Nb3B4 (Immm), (110) top surface, current along [1-10], single crystal with fully diffuse surfaces | r2SCAN + a Boltzmann size-effect model (remark: not checked against measurements; its bulk resistivity comes from a calculation that missed its lab check) | ρ_film (5 nm, 295 K): 16.7 micro-ohm cm | ρ_film (10 nm, 295 K): 12.9 micro-ohm cm | ρ_film (20 nm, 295 K): 11.0 micro-ohm cm
orthorhombic Pd₂In (Pnma, #62), (010) top surface, current along [100], single crystal with fully diffuse surfaces | r2SCAN + a Boltzmann size-effect model (remark: not checked against measurements; its bulk resistivity comes from a calculation that missed its lab check) | ρ_film (5 nm, 295 K): 48.3 micro-ohm cm | ρ_film (10 nm, 295 K): 36.0 micro-ohm cm | ρ_film (20 nm, 295 K): 29.3 micro-ohm cm